First-principles data

| Formula | Symmetry | Case | Method | Remark | Result |
|---|---|---|---|---|---|
| amorphous Ga-Zn oxide (Ga:Zn = 5:1) | - | Ga atom (bonded to 5 O; to 4 O without the defect; 3.61 Å from the defect) at interstitial H (charge +1; as a hydroxyl; nearest metals Ga at 2.3 Å, Ga at 2.4 Å, Ga at 2.7 Å, Ga at 2.9 Å and Ga at 3.1 Å) | r2SCAN meta-GGA | such values missed their lab check; a learned potential made the glass | ⁷¹Ga QCC (C_Q) -17.1 MHz; η (EFG) 0.65 |
| In-Zn-O in the amorphous phase (In:Zn at. ratio 2:1) | - | O atom (bonded to 4 In; 3.49 Å from the defect) at interstitial H (charge -1; as a hydroxyl; nearest metals Zn at 2.4 Å, Zn at 2.6 Å, In at 2.7 Å, In at 2.8 Å and In at 2.8 Å) | LAK on r2SCAN geometries | such values missed their lab check; a learned potential made the glass; it may ionize in a larger cell; metals trap two of the electrons, and in HSE06 such forms are almost never as stable as charge +1 | ¹⁷O quadrupole coupling C_Q (eQV_zz/h) 1.77 MHz |
| cobalt (Co) | Fm-3m | atomic hydrogen adsorbed on the (111) surface, H in a mid-terrace hcp site on unreconstructed vicinal (332), coordinated to 3 terrace Co, close-packed B-type steps (triangular microfacet), terrace width 11.3 Å, one H per 7.3 Å of step | DFT (PBEsol) | not checked against measurements | ΔE vs. lowest-energy terrace site 0.03 eV |
| the reaction H2* → 2 H* on Ru(0001) precovered with 6.9 CH3 per nm² | - | 1.02 nm² cell | RPBE//rev-vdW-DF2 | not checked against measurements | reaction energy relative to isolated adsorbed species, without coadsorbate interactions -0.29 eV |
| single interstitial Rh atom in a-GeS2 | - | charge state +3, averaged over the lowest-energy site in each cell | r2SCAN meta-GGA | this method missed its lab check; a learned potential made the glass; the guest binds to a flaw of the glass in some cells; charge or spin leaves the guest in some cells; an electronic state is unsure | shortest Rh–X distance (X = any atom) 2.30 Å |
| Te-doped 2H-MoS2 (P63/mmc, 6.25% of S sites substituted, 2.3×10²¹ cm⁻³) | - | layered bulk crystal, periodic neutral dopants, pristine r2SCAN+rVV10 cell, no SOC | r2SCAN on r2SCAN+rVV10 geometries | not checked against measurements | computed host Eg without dopants 1.030 eV |
| α-Al2O3 | R-3c | La on Al's site next to a vacancy of O, charge -1, spin 1/2, about C1 symmetry, nucleus: O with 4 Al at 1.86 to 2.06 Å, 2.9 Å from the atom with the most spin | PBEsol on HSE06 geometries | - | ¹⁷O isotropic hyperfine coupling constant -24.4 MHz; ¹⁷O anisotropic hfi parameter (A∥ − a)/2 -2.65 MHz; ¹⁷O nuclear quadrupole coupling e²Qq/h 2.57 MHz; Voronoi spin population of the atom 0.024 electrons |
| zinc(II) oxide (ZnO) | - | palladium substitutional on zinc, charge 0, spin 1, about Cs symmetry, nucleus: Pd with 4 O at 2.12 to 2.14 Å, part of the defect and with the most spin | r2SCAN on HSE06 geometries | transition-metal guests' couplings missed their lab check; the orbital term is left out, and may be large | Fermi contact hyperfine coupling of ¹⁰⁵Pd 90.8 MHz; ¹⁰⁵Pd axial hyperfine constant b (with A∥ = a + 2b) -6.12 MHz |
| reaction Rh(cod)(Cp)* → Rh(cod)* + (Cp)* on Rh(111) precovered with 1.3 (Cp) per nm² | - | 1.57 nm² cell, cod: 1,5-cyclooctadiene | rev-vdW-DF2 | this method missed its lab check on clean surfaces' barriers; the path may rise further; any barrier to entering the layer is left out; only an estimate, as no saddle converged | apparent activation energy relative to the gas-phase reactant -0.62 eV |
| first-order saddle point along the gas-phase abstraction path from SiH2Cl2 + GeH3 to SiH2Cl + GeH3Cl | - | doublet-state reaction | ωB97X-D3(BJ) | - | r_Si–Cl (breaking bond) 2.51 Å; Mayer bond order of the breaking Si–Cl bond 0.48; length of the forming Ge–Cl bond 2.44 Å; Mayer bond order between the bond-forming Ge and Cl atoms 0.54 |
| gas-phase WOF4 + Al(CH3)2Cl ligand-exchange product complex before dissociation into WOClF3 and Al(CH3)2F | - | calculated as a singlet | ωB97M-V//ωB97X-D3(BJ) (ωB97X-V for some structures) | not checked against measurements | H(298 K) − ΣH(free reactants, 298 K) -119.7 kJ mol⁻¹ |
| monoclinic zirconium dioxide | - | defect pair of a carbon substitutional on oxygen and an yttrium substitutional on zirconium, charge +2, spin 1/2, on the O site with 3 Zr at a mean 2.09 Å, about C1 symmetry, nucleus: Y with 6 O at 2.15 to 2.30 Å and 1 C at 2.67 Å, part of the defect, 2.67 Å from the atom with the most spin | DD-PBE0 on HSE06 geometries | - | Voronoi spin population of the atom -0.001 electrons |
| nonpolar Pbcn phase of HfO2 with 6.25% cation-site Y and 3.12% anion-site H substitution | - | zero stress, one Hf30Y2O62H2 special quasirandom structure (SQS) | r2SCAN meta-GGA | not checked against measurements | shortest axis of the pseudocubic unit cell 4.938 Å; bpc (apc ≤ bpc ≤ cpc) 5.225 Å; longest pseudocubic axis 5.720 Å |
| SiO2 on the polar planes of SiC (4H polytype, model 4) | - | C atom (bonded to 1 H at 1.08 Å, 1 C at 1.55 Å and 2 Si at 1.85 to 1.93 Å; 1.2 Å from the defect's centre; 1.5 Å into the 4H-SiC from the interface at the Si face (0001) of 4H-SiC) at a regular C-C bond with added 2 F (charge 0; 0.4 Å into the 4H-SiC from the interface at the Si face (0001) of 4H-SiC) in a stack | HSE06 hybrid DFT | one small model of the interface; a bond of the stack has broken; the named bond stays whole, and another breaks | ground-state IAO charge of C -0.70 e |
| beta-Ga2O3 | C2/m | Sr on Ga's site, octahedral Ga site, charge -1, no free-carrier scattering, averaged over directions | HSE06 (partly with r2SCAN force constants) + T-matrix and Boltzmann transport | the same calculation in r2SCAN missed its lab check on dopants that give free carriers; the defect's scattering is probably a little low | κ_lat(300 K) at a defect concentration of 1×10¹⁷ cm⁻³ 16.2 W/mK; lattice thermal conductivity (LTC) with 1 × 10^18 defects/cm^3 at room temperature 16.2 W/mK; κL at room temperature with 1 × 10¹⁹ defects/cm³ 15.6 W/mK; lattice thermal conductivity (LTC) with 1 × 10^20 defects/cm^3 at room temperature 12.7 W/mK; lattice thermal conductivity (LTC) with 1 × 10^21 defects/cm^3 at room temperature 7.14 W/mK |
| m-hafnia | - | defect pair of a scandium substitutional on hafnium and a copper interstitial defect, most stable geometry for each charge state | DD-r2SCAN | not checked against measurements | (0/+1) thermodynamic transition level above the valence band edge 3.44 eV; shift per unit pressure of the (+1/0) defect level measured from the valence band edge, ET − EV -1 meV/GPa; d[EC − ε(+1/0)]/dP 9 meV/GPa |